With r²SCAN, we obtain for Mn2AlO6 (space group Cmmm) a bulk modulus B of 234 GPa.
With HSE, we obtain for TlPr7V4O16(AsO4)4 (space group I-42m) (remark: 4f levels left out) a computed band gap including spin-orbit coupling of 3.34 eV.
With HSE, we obtain for Bi2OSr4 (space group I4/mmm) a computed minimum direct band gap of 1.60 eV and a computed band gap including spin-orbit coupling of 0.87 eV.
Calculations on H_i in Ca4S3Se2Sn (space group Cmcm) with r2SCAN+rVV10, against HSE06's band edges yield a formation energy of H_i⁺ at the VBM of 1.38 eV.